Formula & Symmetry & Case & Functional & Vacuum work function [eV] \\
\hline
V5GeSi2 & I4/mcm & (102) surface & r2SCAN & 4.33 \\
tetragonal pentamolybdenum trisilicide & - & (110) surface & r2SCAN & 4.78 \\
AlMg₂Tm₃ & Cmmm & (100) surface & r2SCAN & 3.64 \\
IrCo₂Sc₅ & I4/mcm & (111) surface & r2SCAN & 3.13 \\
Heusler GaTaCo₂ & - & (111) surface & r²SCAN+rVV10 & 4.81 \\
Zn₃Pd & I4/mmm & (110) surface & r2SCAN & 4.45 \\
LaOsGe3 & I4mm & (100) surface & PBEsol & 4.18 \\
MoCu₂Br₆ & C2/m & (111) surface & r²SCAN+rVV10 & 5.91 \\